Calculations on a Nb atom (in Cl2Nb; bonded to 2 Cl, and to 4 Mo of the surface) of reacted NbCl5 (split into Cl2Nb (on Mo) and 3 × Cl (on Mo)) on bare Mo(110) slab (areal coverage of 0.89 per square nanometer) with r²SCAN+rVV10 (remark: other products may be lower) yield a shortest bond length Nb-Cl of 2.40 Å, a longest bond length Nb-Cl of 2.43 Å, a shortest bond length Nb-Mo (to the surface) of 2.56 Å, a longest bond length Nb-Mo (to the surface) of 2.98 Å and a height above the adsorbate-free surface's top heavy atom of 2.1 Å.